Computed values

When K2TiS3 (C2/c) is calculated with r²SCAN, the length of lattice vector a is 11.72 Å, the lattice constant b is 8.338 Å and the c-axis length is 6.535 Å.

We ran r²SCAN on YGaAl2 (P4/mmm) and found that its length of lattice vector a is 4.220 Å, its c-axis length is 4.273 Å, its crystallographic density D_x is 4.639 g/cm^3, its average nearest-neighbour interatomic distance is 2.984 Å and its average distance from Ga to its 12 nearest neighbors is 2.997 Å.

When an As-on-Si substitution (next to 2 Ge and 2 Sn) in ordered Sn0.375Ge0.375Si0.25 (Pmm2) (1/8 substitution) is calculated with r²SCAN, the length of lattice vector a is 4.235 Å, the lattice constant b is 4.233 Å, the c-axis length is 11.94 Å, the average bond length at the dopant site (4 nearest neighbors) is 2.639 Å and the volume change per atom is 1.127 %.

When a Co-on-vanadium substitution in L10 VRh (1/16 substitution) is calculated with r²SCAN, the length of lattice vector a is 2.714 Å, the c-axis length is 3.624 Å, the average bond length at the dopant site (12 nearest neighbors) is 2.623 Å and the volume change per atom is -0.362 %.

When BaSrRu2O6 (I-42m) is calculated with r²SCAN, the length of lattice vector a is 5.599 Å and the c-axis length is 8.022 Å.

When SrZn2 (P63/mmc) is calculated with r²SCAN, the length of lattice vector a is 5.874 Å and the c-axis length is 8.932 Å.

We ran HSE06 on an O-on-F substitution (10-fold site) in K2ThF6 (P-62m) (doped with 5.56% oxygen) and found that its length of lattice vector a is 6.663 Å, its c-axis length is 3.832 Å, its average bond length at the dopant site (10 nearest neighbors) is 2.656 Å and its volume change per atom is 0.850 %.

When a Ta-on-Sc substitution in ScZrGa4 (Imm2) (doped with 25% tantalum) is calculated with r²SCAN, the length of lattice vector a is 3.978 Å, the lattice constant b is 6.581 Å, the c-axis length is 7.905 Å, the average bond length at the dopant site (10 nearest neighbors) is 2.902 Å and the volume change per atom is -1.594 %.

When a Mn-on-Ru substitution (site 1 of 2) in Ba4LaRu3O12 (C2/m) (1/6 substitution) is calculated with r²SCAN, the length of lattice vector a is 10.26 Å, the lattice constant b is 5.919 Å, the c-axis length is 10.73 Å, the average bond length at the dopant site (6 nearest neighbors) is 1.930 Å and the volume change per atom is -0.412 %.

We ran r2SCAN+D3(BJ) on a Sb-on-vanadium substitution in 1T-vanadium(IV) telluride (P-3m1) (1/9 substitution) and found that its length of lattice vector a is 3.804 Å, its c-axis length is 6.318 Å, its average bond length at the dopant site (6 nearest neighbors) is 2.910 Å and its volume change per atom is 2.994 %.

When FeCoAl2 (P4/mmm) is calculated with r²SCAN (remark: doubtful), the length of lattice vector a is 4.066 Å and the c-axis length is 2.847 Å.

We ran r²SCAN on a Zn-on-Au substitution in La3Au3Sb4 (I-43d) (1/12 substitution) and found that its length of lattice vector a is 10.21 Å, its average bond length at the dopant site (8 nearest neighbors) is 2.973 Å and its volume change per atom is -0.195 %.

We ran r2SCAN+rVV10 on MnCl2Br2 (P-1) and found that its length of lattice vector a is 5.916 Å, its lattice constant b is 6.901 Å and its c-axis length is 6.905 Å.

When Sr2RuAlO6 (Fm-3m) is calculated with r²SCAN (remark: not the ground state), the length of lattice vector a is 7.707 Å.

When Sb substituting for Bi (site 2 of 2) in LiIrBi2O6 (R3) (1 in 6) is calculated with r²SCAN, the length of lattice vector a is 5.546 Å, the c-axis length is 14.19 Å, the average bond length at the dopant site (6 nearest neighbors) is 2.065 Å and the volume change per atom is -0.176 %.

When a Zr-on-Fe substitution in L12 Fe3Ge (doped with 4.17% zirconium) is calculated with PBEsol, the length of lattice vector a is 3.618 Å, the average bond length at the dopant site (12 nearest neighbors) is 2.665 Å and the volume change per atom is 2.936 %.

When Ga6Al2P7Sb (P1) is calculated with r²SCAN, the length of lattice vector a is 3.920 Å, the lattice constant b is 8.753 Å and the c-axis length is 10.38 Å.

We ran r²SCAN on a S-on-Se substitution (4-fold site) in CaCr2Se4 (P2/m) (1/16 substitution) and found that its length of lattice vector a is 6.370 Å, its lattice constant b is 3.772 Å, its c-axis length is 6.929 Å, its average bond length at the dopant site (4 nearest neighbors) is 2.532 Å and its volume change per atom is -0.727 %.

When InBi (indium monobismuthide) (P4/nmm) is calculated with PBEsol, the length of lattice vector a is 4.884 Å, the c-axis length is 4.911 Å, the crystallographic density D_x is 9.179 g/cm^3, the average nearest-neighbour interatomic distance is 3.113 Å and the shortest interatomic distance d_min is 3.113 Å. Experiment gives InBi (P4/nmm) a = 5 Å (tetragonal PbO (B10) type, X-ray diffraction).

We ran r²SCAN on a Te-on-Mg substitution in zinc-blende magnesium selenide (1/27 substitution) and found that its length of lattice vector a is 5.974 Å, its average bond length at the dopant site (4 nearest neighbors) is 2.950 Å and its volume change per atom is 1.351 %.

When an Au-on-Ag substitution in Sr3Pd7Ag2 (C2/m) (1/6 substitution) is calculated with r²SCAN, the length of lattice vector a is 9.598 Å, the lattice constant b is 5.540 Å, the c-axis length is 9.529 Å, the average bond length at the dopant site (6 nearest neighbors) is 2.762 Å and the volume change per atom is 0.022 %.

When LaPdCd (P31m) is calculated with r²SCAN, the length of lattice vector a is 7.752 Å and the c-axis length is 4.133 Å.

We ran r2SCAN+D3(BJ) on SnPt3SSe7 (P3m1) and found that its length of lattice vector a is 3.730 Å and its c-axis length is 21.93 Å.

We ran PBEsol on BaWFeP2 (I-4m2) and found that its length of lattice vector a is 3.835 Å, its c-axis length is 13.03 Å, its crystallographic density D_x is 7.606 g/cm^3, its average nearest-neighbour interatomic distance is 2.551 Å and its shortest interatomic distance d_min is 2.364 Å.